First-principles data

Q: What does r2SCAN+rVV10 with HSE06 band edges give for P on As's site in Ge2SiAs3 (C2/m) (site 4i at 0.04 0 0.33, in the growth that favours it most)?
A: The formation energy in the 0 charge state with the Fermi level at the valence band maximum is 0.11 eV.

Task: estimate the r2SCAN result for the BLa3N2O3 (1 0 0) surface (Pnma) (outermost layer O, subsurface O and O).
Answer: isotropic surface stress f (tensile positive) 1.9 N/m